Computed values

ordered Cd0.75Hg0.25Te [No. 38]; Stillinger-Weber (force field); energy of mixing from CdTe and HgTe in the P42/mnm structure: -0.338 meV/atom
CdHg3Te4 [Amm2]; PBE0 (remark: doubtful: it includes the strain energy of another functional's geometry); energy of mixing from CdTe and HgTe in the P42/mnm structure: -0.857 meV/atom